| Crystal | System | Method | Trace of the relaxation volume tensor for q = +1, E_F at the VBM [Å^3] | V_rel (q = +1, E_F = CBM) [Å^3] | Biaxial strain coefficient of the defect formation energy ((001) plane, tensile positive), lowest value over all orientations, charge state +1, Fermi energy at the valence-band edge [meV/%] | Upper bound over defect orientations of the formation energy change per unit tensile biaxial strain in the (001) plane, charge +1, Fermi level at VBM [meV/%] | Strain sensitivity of the defect formation energy under [110] uniaxial tensile stress, signed minimum over orientations (q = +1, Fermi level at VBM) [meV/%] | Maximum strain derivative of the defect formation energy over orientations, uniaxial tension along [110], charge state +1, Fermi level at the VBM [meV/%] |
|---|---|---|---|---|---|---|---|---|
| cubic gallium arsenide | Ru_i center, most favourable atomic arrangement for each defect charge | HSE06 | 6.7 | 25.4 | -70 | 36 | -34 | 18 |